DFT results

When P diffusion along the coincidence interface of Rh(111) with N-terminated TiN(111) (matched at 16:13 surface cells, rotated by 13.9°, TiN strained by -0.4% and -0.4%) is calculated with RPBE (remark: the same calculation in r2SCAN missed its lab check; an idealized interface), the energy of substitutional P above the most favourable P configuration there is 0.01 eV and the energy of the P–vacancy pair on the Rh lattice sites above the P ground-state configuration there is 0.00 eV.